DFT results

r2SCAN meta-GGA predicts that cubic MnNi₆As (space group Fm-3m) has a magnetic moment of 0.86 μB per atom.
r2SCAN meta-GGA gives tetragonal Mg₃HgTe₄ (space group I-42m) (temperature: 300) a lattice thermal conductivity along c at 300 K by the Boltzmann equation in r2SCAN of 2.01 W/(m K).
r2SCAN meta-GGA gives a (20-21)-oriented surface of hexagonal AuPb (space group P6₃/mmc) a work function of 3.94 eV.
r2SCAN+rVV10 gives PbY2Si2Se8 (space group Cc) a magnetic moment of 0.00 μB per atom.
r2SCAN meta-GGA predicts that trigonal LiSrVF₆ (space group P-31c) (remark: the magnetic order is undecided) has a largest atomic moment of 1.53 μB, a magnetisation of 0.19 T and a lead of parallel spins over the best other order of 0.0 meV per magnetic atom.
r2SCAN+rVV10 predicts that tetragonal Ga₃AlP₄ (space group I-42m) has a bulk modulus of 91 GPa.
r2SCAN, with independent particles predicts that orthorhombic Y₃Ir (space group Pnma) has a film's extinction coefficient k at 193 nm of 1.54, a film's refractive index n at 193 nm of 1.10 and a thickness for an optical density of 3 at 193 nm of 73 nm.
r2SCAN meta-GGA gives rhombohedral Y₃ScS₆ (space group R3) a formation energy of -2.32 eV per atom.